double perovskite Sr2YOsO6; DFT (r2SCAN); average Bader volume per Sr atom: 16.5 Å³; average Bader volume per Y atom: 11.8 Å³; average Bader volume per Os atom: 10.6 Å³; average Bader volume per O atom: 13.7 Å³
Fe5Si3O12 [Cc]; r²SCAN+U; average Bader volume per Fe atom: 8.8 Å³; average Bader volume per Si atom: 2.8 Å³; average Bader volume per O atom: 12.5 Å³
Zr4FeRu3 [P4/mmm, no. 123]; DFT (r2SCAN); average Bader volume per Zr atom: 13.4 Å³; average Bader volume per Fe atom: 18.1 Å³; average Bader volume per Ru atom: 21.6 Å³
Mg4PdCu3 [P4/mmm, no. 123]; DFT (r2SCAN); average Bader volume per Mg atom: 5.8 Å³; average Bader volume per Pd atom: 28.7 Å³; average Bader volume per Cu atom: 23.7 Å³
TaFe4Sn [F-43m, no. 216]; DFT (r2SCAN); average Bader volume per Ta atom: 15.7 Å³; average Bader volume per Fe atom: 12.4 Å³; average Bader volume per Sn atom: 18.5 Å³
Sc4Pd3Ag [P4/mmm]; DFT (r2SCAN); average Bader volume per Sc atom: 11.2 Å³; average Bader volume per Pd atom: 25.3 Å³; average Bader volume per Ag atom: 26.3 Å³
Ti2Ni2Ag [P4/mbm, no. 127]; DFT (r2SCAN); average Bader volume per Ti atom: 10.1 Å³; average Bader volume per Ni atom: 15.7 Å³; average Bader volume per Ag atom: 19.0 Å³
Ra2SiPo2S2 [P21/m]; r²SCAN+rVV10; average Bader volume per Ra atom: 31.7 Å³; average Bader volume per Si atom: 12.0 Å³; average Bader volume per Po atom: 51.0 Å³; average Bader volume per S atom: 31.9 Å³
Hg2PaF6 [P-31m, no. 162]; DFT (r2SCAN); average Bader volume per Hg atom: 27.8 Å³; average Bader volume per Pa atom: 15.5 Å³; average Bader volume per F atom: 14.9 Å³
Sr2Mg4Ag3Zn [P-4m2, no. 115]; DFT (r2SCAN); average Bader volume per Sr atom: 22.0 Å³; average Bader volume per Mg atom: 10.0 Å³; average Bader volume per Ag atom: 44.0 Å³; average Bader volume per Zn atom: 33.6 Å³
La2Pt4As3P [P-4m2, no. 115]; DFT (r2SCAN); average Bader volume per La atom: 20.9 Å³; average Bader volume per Pt atom: 21.0 Å³; average Bader volume per As atom: 17.3 Å³; average Bader volume per P atom: 16.3 Å³
Ni12GeB5 [Immm, no. 71]; DFT (r2SCAN); average Bader volume per Ni atom: 9.9 Å³; average Bader volume per Ge atom: 12.3 Å³; average Bader volume per B atom: 6.8 Å³
BiCoSe2 [R-3m, no. 166]; DFT (r2SCAN); average Bader volume per Bi atom: 32.5 Å³; average Bader volume per Co atom: 10.2 Å³; average Bader volume per Se atom: 23.8 Å³
Sc3Co5B2 [P4/mbm, no. 127]; DFT (r2SCAN); average Bader volume per Sc atom: 9.9 Å³; average Bader volume per Co atom: 14.3 Å³; average Bader volume per B atom: 8.6 Å³
Hf6FeSn2 [P-62m]; DFT (r2SCAN); average Bader volume per Hf atom: 18.0 Å³; average Bader volume per Fe atom: 20.9 Å³; average Bader volume per Sn atom: 28.6 Å³
SrMgAu2 [R-3m, no. 166]; DFT (r2SCAN); average Bader volume per Sr atom: 20.4 Å³; average Bader volume per Mg atom: 7.7 Å³; average Bader volume per Au atom: 35.5 Å³
CaMg2Pd [Cmcm, no. 63]; DFT (r2SCAN); average Bader volume per Ca atom: 16.0 Å³; average Bader volume per Mg atom: 14.4 Å³; average Bader volume per Pd atom: 47.3 Å³
SrZnSnF6 [P312, no. 149]; DFT (r2SCAN); average Bader volume per Sr atom: 17.2 Å³; average Bader volume per Zn atom: 8.8 Å³; average Bader volume per Sn atom: 20.9 Å³; average Bader volume per F atom: 16.2 Å³
Ba2MgZn4Sn3 [P-4m2, no. 115]; DFT (r2SCAN); average Bader volume per Ba atom: 27.7 Å³; average Bader volume per Mg atom: 9.8 Å³; average Bader volume per Zn atom: 22.7 Å³; average Bader volume per Sn atom: 32.1 Å³
Ca3AuIn3Sn2 [P-62m, no. 189]; DFT (r2SCAN); average Bader volume per Ca atom: 15.1 Å³; average Bader volume per Au atom: 30.2 Å³; average Bader volume per In atom: 26.8 Å³; average Bader volume per Sn atom: 38.9 Å³
C10H8N2S2 [C2221, no. 20]; r²SCAN+rVV10; average Bader volume per C atom: 10.2 Å³; average Bader volume per H atom: 6.2 Å³; average Bader volume per N atom: 16.1 Å³; average Bader volume per S atom: 24.8 Å³
Sc2Co3Ru [R-3m, no. 166]; DFT (r2SCAN); average Bader volume per Sc atom: 10.8 Å³; average Bader volume per Co atom: 15.0 Å³; average Bader volume per Ru atom: 20.3 Å³
MgBe2As2 [P-3m1, no. 164]; DFT (r2SCAN); average Bader volume per Mg atom: 6.1 Å³; average Bader volume per Be atom: 2.6 Å³; average Bader volume per As atom: 34.1 Å³
BiRu2O7 [I212121, no. 24]; DFT (r2SCAN); average Bader volume per Bi atom: 16.0 Å³; average Bader volume per Ru atom: 9.8 Å³; average Bader volume per O atom: 13.5 Å³